First-principles data

| formula | symmetry | system | theory | formation energy [eV per atom] |
|---|---|---|---|---|
| NaAg₃I₄ | P-43m, no. 215 | - | r²SCAN+rVV10 | -0.51 |
| Li2AlMoO4 | P-1 | no spin | r²SCAN+U | -2.48 |
| Fe₂CrVO₆ | R3, no. 146 | - | DFT (r2SCAN) | -2.11 |
| Na₂WF₈ | I422, no. 97 | no spin | DFT (r2SCAN) | -2.92 |
| α-thorium | - | no spin | DFT (r2SCAN) | 0.00 |
| CaZnSi | Pnma, no. 62 | - | LAK | -0.42 |
| Cr₃WO₆ | R3, no. 146 | - | r²SCAN+U | -2.16 |
| Cs₂La(N₃)Te₂ | P-3m1, no. 164 | - | DFT (r2SCAN) | -0.97 |
| Pt₂InAl₂ | P-3m1, no. 164 | - | DFT (r2SCAN) | -0.84 |
| BeBrF | Cmc2₁, no. 36 | - | hybrid DFT (HSE06) | -2.28 |
| germylrubidium | Pnma, no. 62 | - | r²SCAN+rVV10 | -0.20 |
| Sc₃TiFe₂Si₄ | Cm, no. 8 | - | DFT-PBE | -0.74 |
| Ag₃Zr₂F₁₄ | C2/m, no. 12 | - | DFT-PBE | -2.48 |
| KSb(AsO4)2 | P-3 | - | DFT (r2SCAN) | -1.52 |
| HfMnSb₂ | P-3m1, no. 164 | - | DFT (r2SCAN) | -0.44 |
| KY2CuSe4 | Cmcm | - | DFT (r2SCAN) | -1.77 |